Calculated properties

Q: What does DFT (PBEsol) give for substitutional Ga on the Sn site (next to 3 Ge and 1 Si) in Sn2SiGe3 (P3m1, no. 156) (1 in 8)?
A: The substitution energy E_sub is -0.10 eV.